DFT results

1. Ag3PSe4 (Pmn2_1): evGW0@r²SCAN calculated band gap 1.35 eV
2. titanite-type CaGe2O5 (C2/c), rhenium dopant on a calcium site (Re_Ca), dopant: Re, 16.7%: r²SCAN lattice constant a 6.487 Å, lattice constant b 8.804 Å, lattice constant c 6.923 Å, mean distance from the doped site to its 7 nearest neighbours 2.411 Å, change in volume per atom -0.644 %
3. CrMoNbTa (F-43m), silver dopant on a molybdenum site (Ag_Mo), 1 out of 8: SevenNet-l3i5 (machine-learned potential) substitution energy 1.79 eV
4. InYMg (P31m), aluminum dopant on a magnesium site (Al_Mg), 1 out of 9: r²SCAN density of states within about 0.4 eV of the Fermi level 0.373 states/eV per atom
5. RuNb4 (C2/m), (001) facet, film thickness 8.5 Å: HSE06 calculated band gap 0.00 eV
6. ordered ZnS0.6Se0.4 (Imm2), (100) facet, film thickness 3.9 Å: HSE06 electron affinity 2.87 eV
7. GaFe2Mn (Fm-3m), (110) facet, film thickness 6.0 Å: PBEsol (remark: not the ground state) surface energy 2.71 J/m2
8. Ti2In5 (P4/mbm), Hf substituting for Ti, 1 in 8: PBEsol substitution energy 0.02 eV
9. Zn4HgS3Se2 (Imm2), neutral vacant zinc site (Va_Zn) (site 4 of 4), pure-element reservoirs, 30-atom supercell: GAM (remark: doubtful: it includes the strain energy of another functional's geometry) defect formation energy 3.24 eV
10. TaWMo2Se8 (Imm2), Sc substituting for Mo, 1 in 4: r²SCAN+D3(BJ) (remark: doubtful: the cells may differ in a second way, such as a distortion that only some of them made, so their differences needn't come from the stated change) density of states within about 0.4 eV of the Fermi level 0.466 states/eV per atom
11. CdI2-type titanium ditelluride: PBEsol (remark: doubtful: it includes the strain energy of another functional's geometry) energy of formation -0.71 eV/atom; vs lab value: formation enthalpy -50.9 kcal/mol
12. BiSeI (P21/m): rVV10 bulk modulus 20 GPa
13. AuKBr6 (P-1), neutral vacant bromine site (Va_Br) (3-fold site), simulation box of 32 atoms: LDA (remark: doubtful) calculated widest gap near the Fermi level 0.566 eV
14. TlPdF3 (Pm-3m), neutral F vacancy, 40-atom cell: r²SCAN density of states within about 0.4 eV of the Fermi level 0.288 states/eV per atom
15. K2CaSn2S4 (C2/m): r²SCAN energy of formation -1.27 eV/atom
16. WV (Fd-3m), (001) facet, film thickness 12.2 Å: PBEsol work function 3.87 eV
17. Ir4RuW5 (P4/mmm), (110) facet, film thickness 7.8 Å: r²SCAN+D3(BJ)-ATM+SOC work function 4.85 eV
18. V3GeO8 (Immm): PBEsol net moment 0.25 μB/atom
19. W2IrRh (I4/mmm): r²SCAN lattice constant a 3.888 Å, lattice constant c 7.806 Å, density 18.65 g/cm³, mean distance to the nearest neighbour 2.749 Å, shortest distance between two atoms 2.749 Å
20. PdP2S6 (C2), sheet, 1 layer: HSE06+D3 mean electron mass 0.99 m_e
21. CuBe3S4 (P-43m): MACE-MPA-0 (machine-learned potential) transverse speed of sound in a polycrystal 3.265 km/s, elastic Debye temperature 436.2 K
22. Cu6PtPdCd2Mg2 (R3m): vdW-DF2 (remark: doubtful: it includes the strain energy of another functional's geometry) energy of mixing from Mg4PdPtCu6 and Cd4PdPtCu6 in the R-3m structure -12.56 meV/atom
23. BiRuAs (P2_1/c), (001) facet, film thickness 9.0 Å: rev-vdW-DF2 work function 4.73 eV
24. Ir3Sn4, (10-11) film, about 7 Å thick, with Ge for the outermost Sn: r²SCAN work function 4.77 eV
25. NbZr3HfN5 (R3m), neutral vacant nitrogen site (Va_N) (site 4 of 5), simulation box of 30 atoms: r²SCAN density of states within about 0.4 eV of the Fermi level 0.314 states/eV per atom
26. AgPtY, (010)-cut slab, slab thickness of about 14 Å, surface indexed in the ordered cell: HSE06 calculated band gap 0.00 eV
27. Ga2Ni3Mn (P-3m1), (10-10) facet, film thickness 10.5 Å: r²SCAN density of states within about 0.2 eV of the Fermi level 0.597 states/eV per atom, spin polarisation near the Fermi level -21.01 %, largest spin moment on one atom 3.830 μB
28. BaCaLa2Rh (P2/m), Cd substituting for Ca, 1 in 6: PET-OMAD-S (machine-learned potential) substitution energy -0.44 eV
29. chalcopyrite cadmium germanium arsenide, chromium dopant on a germanium site (Cr_Ge), dopant: Cr, 12.5%: HSE06 calculated widest gap near the Fermi level 0.501 eV, calculated gap between filled and empty levels 0.501 eV, net spin moment of the cell 2 μB, largest spin moment on one atom 3.049 μB; vs lab value: undoped CdGeAs2 (chalcopyrite, I-42d): band gap 0.53 eV (298 K)
30. Ga4BAs3Sb2 (R3m), (11-20) facet, film thickness 4.0 Å: r²SCAN surface energy 0.50 J/m2
31. Sc5RbTe8 (C2/m): r²SCAN calculated widest gap near the Fermi level 0.688 eV, calculated gap between filled and empty levels 0.688 eV
32. TaGeSb, (100)-cut slab, ~7 Å thick, indexed on the ordered crystal's axes, outermost Ta replaced by V: HSE06 net moment 0.34 μB/atom